First-principles data

1. Cu3Au(111) on La2SiO5(−101) (X1 oxyorthosilicate structure): r²SCAN+rVV10 interface distance d_int 1.96 Å
2. Ir(111) bonded to Zr-terminated SrZrO3(010) (orthorhombic perovskite type): r²SCAN+rVV10 interface distance d_int 2.15 Å
3. Sn(100) bonded to Nb2O5(111) (B-type pentoxide type): r²SCAN+rVV10 interface distance d_int 2.29 Å
4. Na(110) on ZrO2(001) (tetragonal zirconia structure): r²SCAN+rVV10 interface distance d_int 1.61 Å
5. Ag(001) bonded to Al2O3(100) (β-gallia structure): r²SCAN+rVV10 interface distance d_int 2.73 Å
6. Pd(111) bonded to La2SiO5(100) (X1 oxyorthosilicate type): r²SCAN+rVV10 interface distance d_int 2.27 Å
7. Rh(001) bonded to MgGa2O4(001) (spinel type): r²SCAN+rVV10 interface distance d_int 2.20 Å
8. Zn(0001) bonded to KBr(110) (rock salt type): r²SCAN+rVV10 interface distance d_int 3.12 Å
9. Y(0001) bonded to HfC(110) (rock salt type): r²SCAN+rVV10 interface distance d_int 2.02 Å
10. Nb(110) bonded to TiC(110) (rock salt type): r²SCAN+rVV10 interface distance d_int 1.23 Å
11. Au(111) bonded to CaF2(111) (fluorite type): r²SCAN+rVV10 interface distance d_int 2.73 Å
12. Ni(001) bonded to YOF(0001) (rhombohedral oxyfluoride type): r²SCAN+rVV10 interface distance d_int 2.09 Å